{"formula": "SiC", "sg": "F-43m", "case": "interstitial F at the C core of the 30° Shockley partial, Burgers vector 1/6⟨112⟩, line along ⟨110⟩, glide plane (111), core structure: glide set, with its core atoms paired along the line, one defect per 12.3 Å of line", "xc": "r2SCAN", "distance from F to its nearest atom (in the bulk, charge +1) [Å]": 1.52, "Löwdin charge of F (in the bulk, charge +1) [e]": -0.26}